cubic InPt4Dy (F-43m, cubic) by DFT (r2SCAN) => rigidity modulus 60.0 GPa, Young's modulus (Y) 162 GPa, ν 0.35, calculated density 16.1 g/cm^3, bulk modulus 181 GPa, elastic anisotropy (universal index) 0.53
tetragonal CrMo3Nb4 (P4/mmm, tetragonal) by DFT (r2SCAN) => rigidity modulus 70.1 GPa, Young's modulus (Y) 188 GPa, ν 0.34, calculated density 9.07 g/cm^3, bulk modulus 199 GPa, elastic anisotropy (universal index) 0.96